First-principles data

Within PBEsol, ZrSrSb (I4/mmm) is found to have a density of states within about 0.2 eV of the Fermi level of 0.917 states/eV per atom, a shear modulus (Hill average) of 28.85 GPa, a Young's modulus (Hill average) of 71.92 GPa, an elastic constant C11 of 80.20 GPa, an elastic constant C12 of 47.08 GPa and an elastic constant C13 of 27.78 GPa. Within LDA, TaSi$_{2}$C$_{3}$ (P3m1) is found to have a density of states within about 0.2 eV of the Fermi level of 0.418 states/eV per atom. Within PBEsol, sudovikovite (PtSe$_{2}$) is found to have a density of states within about 0.2 eV of the Fermi level of 0.216 states/eV per atom and a mean Fermi velocity of 3.637 10⁵ m/s. orthorhombic RuB$_{2}$ (sheared by +0.75% between the [001] and [100] axes) was studied in PBEsol, where its density of states within about 0.2 eV of the Fermi level equals 0.214 states/eV per atom, its energy relative to the unstrained cell equals 0.149 meV/atom and its shear stress equals 0.739 GPa. Hf4ZrRh (P4/mmm) was studied in PBEsol+SOC, where its density of states within about 0.2 eV of the Fermi level equals 1.057 states/eV per atom. Within r2SCAN+rVV10, Co$_{3}$ScB$_{2}$ (P6/mmm) (+1% axial strain in the [11$\bar{2}$0] direction) is found to have a density of states within about 0.2 eV of the Fermi level of 0.502 states/eV per atom, an energy relative to the unstrained cell of 0.952 meV/atom and a uniaxial stress, positive in tension of 3.014 GPa. Within OFR2, MnCo$_{4}$Fe (P6/mmm) (+1.2% axial strain in the [0001] direction) (remark: doubtful) is found to have a density of states within about 0.2 eV of the Fermi level of 0.874 states/eV per atom, a spin polarisation near the Fermi level of -45.08 % and a largest spin moment on one atom of 3.252 μB. Pt$_{2}$SrBaGe$_{6}$ (Amm2) (-1% axial strain in the [001] direction) was studied in SOGGA, where its density of states within about 0.2 eV of the Fermi level equals 0.317 states/eV per atom.